First-principles data

An O atom (neighbours Zn at 1.97 Å (which has 5 O), In at 2.06 Å (5 O), In at 2.06 Å (5 O)) in a-InGaZnO4 (low density, 5.24 g/cc) (pristine, quenched model 2, 1 eV broadening, energies calibrated against the measured ZnO peak) was studied in r²SCAN with half a core hole (remark: such values missed their lab check; a learned potential made the glass), where its location of the 5th of 5 maxima in the O K-edge absorption cross-section equals 545.2 eV. An O atom (neighbours Zn at 1.90 Å (which has 3 O), Ga at 1.93 Å (5 O), In at 2.16 Å (4 O); 2.15 Å from the defect) at an O vacancy (charge +2; the missing O was bonded to 1 In and 3 Zn; nearest metals In at 1.6 Å, Zn at 2.5 Å, Zn at 2.5 Å, Zn at 2.7 Å and Ga at 3.0 Å) in non-crystalline In–Ga–Zn oxide with [In]:[Ga]:[Zn] = 1:1:4 (1 eV broadening applied, energy calibrant: measured ZnO peak) was studied in r²SCAN with half a core hole (remark: such values missed their lab check; a learned potential made the glass), where its location of the 5th of 5 maxima in the O K-edge absorption cross-section equals 544.1 eV. Within r²SCAN with half a core hole, an O atom (neighbours Zn at 1.88 Å (which has 3 O), Zn at 1.94 Å (4 O), In at 2.03 Å (6 O); 3.02 Å from the defect) at an O vacancy (charge 0; the missing O was bonded to 1 In and 3 Zn; nearest metals Zn at 1.5 Å, Zn at 1.6 Å, In at 2.0 Å, Zn at 3.1 Å and Ga at 3.6 Å) in amorphous In-Ga-Zn oxide (In:Ga:Zn = 2:1:2) (1 eV broadening, energy scale calibrated to ZnO's measured peak) (remark: such values missed their lab check; a learned potential made the glass) is found to have a location of the 5th of 5 maxima in the O K-edge absorption cross-section of 545.9 eV. Within r²SCAN with half a core hole, an O atom (neighbours Zn at 2.06 Å (which has 4 O), In at 2.14 Å (6 O), In at 2.15 Å (6 O), In at 2.20 Å (5 O)) in non-crystalline In–Ga–Zn oxide with [In]:[Ga]:[Zn] = 4:2:3 (pristine, quenched model 1, 1 eV broadening, energies calibrated against the measured ZnO peak) (remark: such values missed their lab check; a learned potential made the glass) is found to have a location of the 5th of 5 maxima in the O K-edge absorption cross-section of 544.2 eV.